## InGaZnO4 quenched into the amorphous state at 270 K ps⁻¹, Ga atom (with a share of the trapped electrons; neighbours O at 1.90, 1.95 and 1.95 Å; nearest metal In at 2.92 Å; 1.5 Å from the defect) at an O vacancy (charge 0; the missing O was bonded to 1 In, 1 Ga and 2 Zn; nearest metals Ga at 1.5 Å, In at 1.9 Å, Zn at 2.2 Å, Zn at 2.5 Å and In at 3.5 Å)
LAK ΔSCF on r2SCAN geometries results
remark: not checked against measurements; a learned potential made the glass
Ga 2p chemical shift in binding energy, referenced to the average of all Ga sites in the defect-free film: -0.27 eV